Computed values

an O vacancy with added N near the interface of amorphous SiO2 on amorphous InGaZnO4, 0.3 Å into the amorphous SiO2 from interface 1
functional: TASK
remark: one site in one model; shallow levels aren't counted; the passivant doesn't stay bonded at the defect; includes a wider rearrangement of the stack; a more oxidized form may be more stable; its depth differs with its charge
energetically favored charge state with the Fermi level at the top of the valence band of amorphous InGaZnO4: 5 e

an O vacancy with added N near the interface of amorphous Al2O3 on amorphous InGaZnO4, 5.1 Å into the amorphous Al2O3 from interface 2
functional: HSE06
remark: one site in one model; shallow levels aren't counted; the defect moves or rebonds away from this site; a nearby site is lower; a lower state of another sort isn't counted; includes a wider rearrangement of the stack; a more oxidized form may be more stable
energetically favored charge state with the Fermi level at the top of the valence band of amorphous InGaZnO4: 5 e

Al_Ga-F complex near the a-HfO2/a-InGaZnO4 interface, 1.0 Å into the amorphous InGaZnO4 from interface 1
functional: TASK
remark: one site in one model; shallow levels aren't counted; the passivant doesn't stay bonded at the defect; includes a wider rearrangement of the stack
energetically favored charge state with the Fermi level at the top of the valence band of amorphous InGaZnO4: 1 e
stable charge state at the CBM of amorphous InGaZnO4: -1 e